{"formula": "fluorinated (010)-oriented beta-phase Ga2O3, fluorine areal density 11.6×10¹⁴ cm⁻²", "case": "ligand transfer F* + SiCl(CH3)3 → Cl* + SiF(CH3)3, which hands Cl to a top Ga atom (originally bonded to 3 F and 2 O), in-plane supercell area: 1.37 nm2", "xc": "rev-vdW-DF2//r²SCAN+rVV10", "remark": "r2SCAN+rVV10 missed its lab check on barriers; the surface is metastable, as it has a lower form", "intrinsic activation energy (relative to the adsorbed reactant) [eV]": 0.66, "energy of the TS referenced to the separated reactants [eV]": -0.18, "E_a,rev (from the adsorbed products) [eV]": 1.24}
{"formula": "α-cristobalite SiO2(101) with 4.9 Q3 silanols (single Si-OH) per nm²", "case": "reaction O-Cu(dmap)* + HCOOH → O-Cu(O2CH)* + Hdmap (co-reactant's ligand exchange; following O-H* + Cu(dmap)2 → O-Cu(dmap)* + Hdmap; the grafted Cu is bonded to one O and one OH of the surface; dmap = 1-dimethylamino-2-propoxo), 1.63 nm² simulation cell", "xc": "r²SCAN+rVV10", "remark": "this method missed its lab check on barriers; a barrierless path may exist; the reference surface relaxed to a lower form", "activation barrier from the adsorbed state [eV]": 0.13, "apparent barrier referenced to separated reactants [eV]": -0.78}
{"formula": "pristine W(110) surface", "case": "reaction AlMe* → Al* + Me* (further dissociation; following AlMe3 → AlMe2* + Me* and then AlMe2* → AlMe* + Me*; the grafted Al is bonded to four W of the surface), 1.13 nm² simulation cell", "xc": "RPBE//r²SCAN+rVV10", "remark": "not checked against measurements", "forward reaction barrier, E_a,fwd [eV]": 1.07, "reverse barrier [eV]": 0.08}
{"formula": "Ge(111) with a monolayer of H (one on each outermost Ge atom)", "case": "etch step (*Ge)GeF3 + HF(g) + HF(g) → *GeH + GeF4(g) + HF(g) (HF breaking the last Ge-Ge back bond, with a second HF as the proton's relay; once the site has reacted with 2 HF), lateral cell size: 1.25 nm²", "xc": "rev-vdW-DF2//r²SCAN+rVV10", "remark": "r2SCAN+rVV10 missed its lab check on barriers; other bonds change too", "energy barrier from the adsorbed reactants to the transition state [eV]": 2.02, "ΔE‡ measured from the separated reactants [eV]": 1.20}
{"formula": "unterminated a-Al2O3 slab", "case": "etch step Cl2(g) → Cl (on 1 Al) + Cl (on 1 O), with the surface's Al-O formed (Cl2 breaking its Cl-Cl bond), lateral cell size: 1.11 nm²", "xc": "RPBE//r²SCAN+rVV10", "remark": "not checked against measurements; one patch of a glass that a learned potential made", "energy barrier from the adsorbed reactants to the transition state [eV]": 0.96, "ΔE‡ measured from the separated reactants [eV]": 0.65, "reverse barrier [eV]": 0.11}
{"formula": "hexagonal La2O3, clean (0001) surface", "case": "etch step SOCl2(g) → Cl (on 2 La) + SOCl (on 1 La and 1 O), with the surface's La-O formed (SOCl2 breaking its S-Cl bond), lateral cell size: 1.20 nm²", "xc": "r²SCAN+rVV10", "remark": "not checked against measurements; a barrierless path may exist; the path starts from an adduct; the saddle covers only a later part of the step", "energy barrier from the adsorbed reactants to the transition state [eV]": 0.04, "ΔE‡ measured from the separated reactants [eV]": -0.93}
{"formula": "dimerized Si0.5Ge0.5(100)-(2×1) with all dimer atoms singly capped by chlorine", "case": "etch step (*Si)GeCl3 + *Si-Cl → *Si-*Si + GeCl4(g), where the two that stay were already bonded before the step (GeCl4 leaving, with a neighbour's Cl; once the site has reacted with 2 HCl), reacting Ge initially has nearest neighbors Cl at 2.15, 2.16 and 2.16 Å and Si at 2.45 Å and loses its bond to the one at 2.45 Å, 1.22 nm² cell", "xc": "HSE06-D3(BJ)//r²SCAN+rVV10", "remark": "r2SCAN+rVV10 missed its lab check on barriers; a higher saddle may lie on the way; includes the strain of a crowded layer; its electronic state is in doubt; one random arrangement of the alloy; the saddle covers only part of the step", "kinetic barrier [eV]": 1.71}
{"formula": "β-ZrF4(100)", "case": "ligand transfer F* + B(CH3)3 → CH3* + BF(CH3)2, which hands CH3 to a top Zr atom (originally bonded to 6 F), 1.54 nm² cell", "xc": "RPBE//r²SCAN+rVV10", "remark": "r2SCAN+rVV10 missed its lab check on barriers; a lower path may exist", "intrinsic activation energy (relative to the adsorbed reactant) [eV]": 1.06, "energy of the TS referenced to the separated reactants [eV]": 1.37, "E_a,rev (from the adsorbed products) [eV]": 0.21, "overall barrier height with desorption, max(E_j − E_i) for state j after state i [eV]": 1.37}
{"formula": "hydroxylated monoclinic HfO2(-111) with 2.3 terminal OH, 2.3 bridging OH and 2.3 H2O per nm²", "case": "reaction O-H* + AlMe2(OiPr) → O-AlMe(OiPr)* + CH4 (first ligand exchange), 1.31 nm² simulation cell", "xc": "HSE06-D3(BJ)//r²SCAN+rVV10", "remark": "r2SCAN+rVV10 missed its lab check on barriers; other bonds change too", "activation barrier from the adsorbed state [eV]": 0.67}
{"formula": "β-Si3N4(0001) with 6.0 NH2 and 6.0 NH per nm²", "case": "etch step (*N)2(*NH)Si(NH2) + HCl(g) → (*N)2(*NH)SiCl + NH3(g) (HCl replacing NH2), 1.50 nm² cell", "xc": "RPBE//r²SCAN+rVV10", "remark": "r2SCAN+rVV10 missed its lab check on barriers; a higher saddle may lie on the way; the saddle covers only a later part of the step", "E_a from the initial state of the path [eV]": 1.95, "energy of the TS referenced to the separated reactants [eV]": 1.36, "overall barrier height with desorption, max(E_j − E_i) for state j after state i [eV]": 1.95}
{"formula": "GaN (10-10) surface, otherwise clean", "case": "reaction Ga(CH3)3(g) + NH2* → NH(Ga(CH3)2)* + CH4(g) (exchange with a surface group; the two bonds swap partners) at a surface Ga atom, H bonded to a neighbouring N, A = 1.32 nm² per cell", "xc": "ωB97M-V//r²SCAN+rVV10", "remark": "not checked against measurements; a higher saddle may lie on the way; the saddle covers only a later part of the step", "activation barrier relative to the start of the reaction pathway [eV]": 1.69, "apparent barrier referenced to separated reactants [eV]": -1.36}
{"formula": "H-passivated Si(111)", "case": "reaction SnH4(g) + H* → SnH3* + H2(g) (exchange with a surface group; the molecule's Sn atom gives one of its own H atoms to the leaving group, and takes the surface's) at a surface Si atom, computational cell spanning 1.15 nm^2", "xc": "HSE06-D3(BJ)//r²SCAN+rVV10 with a CCSD(T) cluster correction", "remark": "not checked against measurements", "E_a (from the adsorbed state) [eV]": 2.13, "E(TS) − E(separated reactants) [eV]": 1.91, "E_a,rev (from adsorbed products) [eV]": 2.47, "overall kinetic barrier (largest E_later − E_earlier over all pairs of states, counting desorption) [eV]": 2.13}